First-principles data

At the GW (G0W0@PBE) level, Al2AsP [R3m] shows a calculated band gap of 2.05 eV.

At the r2SCAN meta-GGA level, Zr5CN4 [C2/m] shows a shortest distance from C to its first shell of neighbours of 2.271 Å and a longest distance from C to its first shell of neighbours of 2.294 Å.

At the GW (G0W0@PBE) level, C$_{3}$Si [P$\bar{4}$m2] (+4.5% (001) biaxial strain, out-of-plane dimension fixed) shows a calculated band gap of 2.60 eV.

At the HSE06 hybrid DFT level, a freestanding sheet of CdSe$_{2}$Sn (in the SnGeSe$_{2}$ lattice) (remark: doubtful: the step to a band edge, which was taken from another method's bands, may not hold here) shows an ionization energy of 4.29 eV.

At the HSE06 hybrid DFT level, Br$_{5}$Cs$_{3}$Mn [I4/mcm] shows a largest spin moment on one atom of 4.493 μB.

At the rev-vdW-DF2 level, NbTiSe2Te2 [P3m1] shows an energy of formation of -0.73 eV/atom.

At the DFT (PBEsol) level, Ba$_{2}$InNbO$_{6}$ [P4/mmm] (biaxial ε$_{∥}$ = +2%, (001) plane) shows a volume of 14.6 Å³/atom.

At the DFT-LDA level, ordered In$_{0.75}$Ga$_{0.25}$N [P6$_{3}$mc] (biaxial ε$_{∥}$ = -1%, (10$\bar{1}$0) plane) (remark: doubtful: the gap is so narrow that the bands may be inverted) shows a mean electron mass of 0.04 m_e.

At the DFT (PBEsol) level, ordered In$_{0.25}$Ga$_{0.25}$Al$_{0.5}$P [Cm] shows an energy relative to the Pm order with 62% unlike pairs of -0.166 meV/atom.

According to DFT (PBEsol), C$_{4}$Nb$_{3}$Ta$_{2}$Ti$_{3}$ [P3m1] (biaxial ε$_{∥}$ = +2.4%, (0001) plane) has a calculated band gap of 0.00 eV.

At the r2SCAN meta-GGA level, a freestanding sheet of MoSSe (+2% in-plane biaxial strain) (remark: doubtful) shows an ionization energy of 6.04 eV.

According to MACE-MPA-0 (machine-learned potential), CoNiSi$_{2}$ [P2$_{1}$] (-1% strain applied along the [001] axis) has an energy relative to the unstrained cell of 0.840 meV/atom and a uniaxial stress, positive in tension of -2.501 GPa.